{"compound": "reaction NbI5* → NbI4* + I* on Si-terminated NbSi2(10-12) precovered with 6.5 CH3 per nm²", "system": "1.53 nm² cell", "method": "rev-vdW-DF2", "remark": "the barrier may be far too high, as the path may not begin at the reactant's lowest pose; the surface itself rearranges; the layer rearranges into a higher form than its reference, and a lower one may exist; may include a further rebuilding of the surface", "r(Nb···I) of the scissile bond in the transition structure [Å]": 3.41, "TS imaginary mode frequency with a frozen slab (absolute value) [cm⁻¹]": 30, "Bader charge on the adsorbate in the transition state (net) [e]": -0.81, "ΔZPE‡ (forward) [eV]": 0.00}